DFT results

At the transition-state theory on r²SCAN+rVV10 level, the reaction C4H11O3Si* + H2 → Si(nBu)(OH)3 + H* at a full inhibitor layer of butyltrihydroxysilane (bound by Si(nBu)(OH)3 → SiC4H11O3* + ½ H2; 5.4 per nm²) on W (110), bare (1.48 nm² cell, gas at 10 Pa) (remark: this method missed its lab check on layers' densities and losses; a higher saddle may lie on the way; may be too slow, as its settled product isn't used) shows a log10(k_−1/s⁻¹) for the reverse step at 250 °C of 10.1 and a log10 of the reaction probability per impingement at T = 250 °C of -18.3.
According to r²SCAN+rVV10, the reaction C8H17S* + H2 → OctSH + H* at a full inhibitor layer of 1-octanethiol (bound by OctSH → C8H17S* + ½ H2; 5.6 per nm²) on clean TiN(100) surface (1.78 nm² cell) (remark: this method missed its lab check on layers' densities and losses) has an E(adsorbed products) − E(separated reactants) of 0.95 eV, a reaction energy to the fully separated products, referenced to the separated reactants of 2.53 eV, an annealed-surface reaction energy, separated reactants to separated products of 2.25 eV and a desorption energy of the gaseous by-product of 1.59 eV.
According to transition-state theory on optB88-vdW//r²SCAN+rVV10, the reaction Ru(PhEt)(Et-chd) → Ru(PhEt)* + Et-chd (Ru(PhEt)(Et-chd) = (1-ethyl-1,4-cyclohexadiene)(ethylbenzene)ruthenium) on Mo native oxide, modeled as a-MoO3 with 4.1 OH/nm² (1.46 nm² cell, gas at 10 Pa) (remark: r2SCAN+rVV10 missed its lab check on sticking probabilities; a lower path may exist; an upper limit; from a constrained structure, not a true saddle; its electronic state is in doubt; one patch of a glass that a learned potential made; with estimated vibrations) has an Arrhenius E_a of the reaction from the adsorbed state at 250 °C of 1.03 eV, a log10 k_fwd (k_fwd in s⁻¹, adsorbed reactant) at 250 °C of 3.1 and a log10 of the reaction probability per impingement at T = 250 °C of 0.0.
According to transition-state theory on optB88-vdW//r²SCAN+rVV10, H2 adsorbed on a full inhibitor layer of N,N-dimethylaniline (bound by PhNMe2 → C8H10N* + ½ H2; 2.0 per nm²) on Mo (110), bare (1.54 nm² cell, gas at 10 Pa) (remark: r2SCAN+rVV10 missed its lab check on layers' densities and losses) has a base-10 logarithm of the equilibrium fractional coverage of the intact adsorbate at 250 °C, without reactions of -7.0.
According to optB88-vdW//r²SCAN+rVV10, bis(ethylcyclopentadienyl)ruthenium adsorbed on a full inhibitor layer of bis(dimethylamino)dimethylsilane (bound by SiMe2(NMe2)2 → SiC6H17N2* + ½ H2; 0.7 per nm²) on Co (0001), bare (1.47 nm² cell) (remark: not checked against measurements) has an E_ads of the molecule (negative = bound) of -1.19 eV.
According to transition-state theory on rev-vdW-DF2//r²SCAN+rVV10, (cyclopentadienyl)tris(dimethylamido)hafnium adsorbed on Si(110) slab with one H adsorbed on each Si atom of the top layer (1.25 nm² cell, gas at 10 Pa) (remark: not checked against measurements) has a base-10 logarithm of the equilibrium fractional coverage of the intact adsorbate at 250 °C, without reactions of -10.3.
According to transition-state theory on r²SCAN+rVV10, the reaction MoCl5 → MoCl4* + Cl* on bare β-Mo2N(001) (1.44 nm² cell, gas at 10 Pa) (remark: this method missed its lab check on sticking probabilities; its electronic state is in doubt; r2SCAN+rVV10's magnetism here may be an artefact; the slab has a lower form) has a log10 of the net turnover frequency in s⁻¹ at 150 °C, neglecting competing reactions of 4.2, a log10 of the net turnover frequency in s⁻¹ at 250 °C, neglecting competing reactions of 4.1, a log10 of the net turnover frequency in s⁻¹ at 350 °C, neglecting competing reactions of 4.0 and a log10 of the net turnover frequency in s⁻¹ at 450 °C, neglecting competing reactions of 3.7.
According to transition-state theory on r²SCAN+rVV10, tetrakis(ethylmethylamido)hafnium adsorbed on non-crystalline Al2O3 with an areal fluorine density of 7.2 atoms nm⁻² (2.22 nm² cell, gas at 10 Pa) (remark: not checked against measurements; includes a rearrangement of the surface; one patch of a glass that a learned potential made; the slab has a lower form) has a base-10 logarithm of the equilibrium fractional coverage of the intact adsorbate at 250 °C, without reactions of 0.0.